First-principles data

## BiTiO3 (R-3c)
LAK results
mean density of states in a window of roughly ±0.2 eV centred on EF: 0.369 states/eV per atom

## IrRu3 (Imm2)
vdW-DF-C09 results
calculated electronic band gap: 0.00 eV

## Mg2NbCu3 (P4/mmm)
HSE06 hybrid DFT results
C33: 119.2 GPa
C44: 76.16 GPa
Poisson's ratio (Voigt–Reuss–Hill average): 0.281
polycrystalline longitudinal sound velocity: 5.018 km/s
aggregate shear-wave velocity VS: 2.769 km/s
elastic Debye temperature θD: 369.7 K

## hexagonal mercuric oxide
r2SCAN+D3(BJ) results
remark: doubtful: two programs disagree under rev-vdW-DF2
unit cell dimension a: 3.585 Å
c: 8.745 Å
⟨dNN⟩: 2.063 Å
shortest Hg nearest-neighbor distance: 2.063 Å
experiment: a = 3.577, c = 8.681 Å (trigonal)